## FeSc2O3S in P-6m2, no spin
MS2 results
remark: doubtful: it includes the strain energy of another functional's geometry
E − E_FM (reference started ferromagnetic): 2337 meV per Fe atom

## Fe2Sr2OS2F2 in I4/mmm, no spin
DFT-PBEsol results
remark: doubtful: it includes the strain energy of another functional's geometry
E − E_FM (reference started ferromagnetic): 398.7 meV per Fe atom

## Fe6GaSn in P-6m2, no spin
DFT-r2SCAN results
remark: doubtful: it includes the strain energy of another functional's geometry
E − E_FM (reference started ferromagnetic): 964.5 meV per Fe atom

## Fe in Im-3m, no spin
DFT-PBEsol results
remark: doubtful: it includes the strain energy of another functional's geometry
E − E_FM (reference started ferromagnetic): 451.0 meV per Fe atom

## ferberite (FeWO4) in P2/c, no spin
DFT-r2SCAN results
remark: doubtful: it includes the strain energy of another functional's geometry
E − E_FM (reference started ferromagnetic): 1152 meV per Fe atom

## L10 FePd, no spin
SCAN results
remark: doubtful: it includes the strain energy of another functional's geometry
E − E_FM (reference started ferromagnetic): 1671 meV per Fe atom

## α-HFeO2, no spin
DFT-PBEsol results
remark: doubtful: it includes the strain energy of another functional's geometry
E − E_FM (reference started ferromagnetic): -194.6 meV per Fe atom

## Pb2FeNbO6 in Fm-3m, no spin
DFT-PBEsol results
E − E_FM (reference started ferromagnetic): 146.8 meV per Fe atom

## GaFe3C in Pm-3m, no spin
DFT-PBE results
remark: doubtful: it includes the strain energy of another functional's geometry
E − E_FM (reference started ferromagnetic): 67.44 meV per Fe atom

## CsFe2SiAs in I4mm, no spin
SCAN results
remark: doubtful: it includes the strain energy of another functional's geometry
E − E_FM (reference started ferromagnetic): 304.9 meV per Fe atom

## FeSnGe in Ima2, no spin
DFT-PBE results
remark: doubtful: it includes the strain energy of another functional's geometry
E − E_FM (reference started ferromagnetic): 196.7 meV per Fe atom

## D03 GaFe3 in Fm-3m, spins alternating (110) planes
LDA (VWN) results
remark: doubtful: it includes the strain energy of another functional's geometry
E − E_FM (reference started ferromagnetic): 65.03 meV per Fe atom

## AlFe3H in Pm-3m, no spin
PW91 results
remark: doubtful: it includes the strain energy of another functional's geometry
E − E_FM (reference started ferromagnetic): 303.8 meV per Fe atom

## FeB2N3 in R32, no spin
DFT-r2SCAN results
remark: doubtful: it includes the strain energy of another functional's geometry
E − E_FM (reference started ferromagnetic): 176.2 meV per Fe atom

## FeYAsS in P4/nmm, spins alternating (001) planes
SCAN results
remark: doubtful: it includes the strain energy of another functional's geometry
E − E_FM (reference started ferromagnetic): -5.33 meV per Fe atom

## bismuth ferrite (BiFeO3) in R3c, no spin
AM05 results
remark: doubtful: it includes the strain energy of another functional's geometry
E − E_FM (reference started ferromagnetic): 341.7 meV per Fe atom

## CrVO4-type iron phosphate, spins alternating (001) planes
rSCAN results
remark: doubtful: it includes the strain energy of another functional's geometry
E − E_FM (reference started ferromagnetic): -39.26 meV per Fe atom

## hematite (ferric oxide), spins alternating (10-10) planes
DFT (LDA) results
remark: doubtful: it includes the strain energy of another functional's geometry
E − E_FM (reference started ferromagnetic): -395.3 meV per Fe atom

## FeHfSr2O6 in Fm-3m, no spin
DFT-r2SCAN results
E − E_FM (reference started ferromagnetic): 901.8 meV per Fe atom

## beta-iron monoboride in Pnma, spins alternating (010) planes
DFT-r2SCAN results
remark: doubtful: it includes the strain energy of another functional's geometry
E − E_FM (reference started ferromagnetic): 81.97 meV per Fe atom

## ScFe3Pt3P4 in Amm2, spins alternating (001) planes
DFT-r2SCAN results
remark: doubtful: it includes the strain energy of another functional's geometry
E − E_FM (reference started ferromagnetic): 1.39 meV per Fe atom

## lanthanum ferrite (LaFeO3) in R-3c, no spin
MS2 results
remark: doubtful: it includes the strain energy of another functional's geometry
E − E_FM (reference started ferromagnetic): 211.7 meV per Fe atom

## D019 SnFe3, spins alternating (0001) planes
LAK results
remark: doubtful: it includes the strain energy of another functional's geometry
E − E_FM (reference started ferromagnetic): 291.7 meV per Fe atom